{"compound": "tetragonal MoNb2Pb5Te2", "space_group": "P4/mmm", "method": "r2SCAN+rVV10", "mass per unit volume [g/cm3]": 9.95, "E_compound − E_competing phases [meV per atom]": 104, "atomization energy per atom [eV per atom]": 4.13, "total density of states (TDOS) at EF [per eV per atom]": 0.58}
{"compound": "orthorhombic AcMoO3", "space_group": "Pnma", "method": "r2SCAN+U", "mass per unit volume [g/cm3]": 8.75, "E_compound − E_competing phases [meV per atom]": -105}
{"compound": "Hf2B2N", "space_group": "P-6m2", "method": "DFT (r2SCAN)", "mass per unit volume [g/cm3]": 12.25, "E_compound − E_competing phases [meV per atom]": 68, "atomization energy per atom [eV per atom]": 7.32, "total density of states (TDOS) at EF [per eV per atom]": 0.27}
{"compound": "tetragonal BePtS2", "space_group": "P4_2/mmc", "method": "DFT (r2SCAN)", "mass per unit volume [g/cm3]": 6.73, "E_compound − E_competing phases [meV per atom]": 47, "atomization energy per atom [eV per atom]": 4.68}
{"compound": "rhombohedral Cu2GaO4", "space_group": "R-3m", "method": "DFT (r2SCAN)", "mass per unit volume [g/cm3]": 6.00, "E_compound − E_competing phases [meV per atom]": 151, "atomization energy per atom [eV per atom]": 4.18, "total density of states (TDOS) at EF [per eV per atom]": 0.32}
{"compound": "orthorhombic BaGeRb2Te4", "space_group": "P2_12_12", "method": "r2SCAN+rVV10", "mass per unit volume [g/cm3]": 4.67, "E_compound − E_competing phases [meV per atom]": 26, "atomization energy per atom [eV per atom]": 3.33}
{"compound": "tetragonal AgAuSiTe4Zn", "space_group": "I-4", "method": "DFT (r2SCAN)", "mass per unit volume [g/cm3]": 6.40, "atomization energy per atom [eV per atom]": 2.88}
{"compound": "hexagonal Cl2HHo", "space_group": "P6_3/mmc", "method": "r2SCAN+rVV10", "mass per unit volume [g/cm3]": 5.16, "E_compound − E_competing phases [meV per atom]": -48}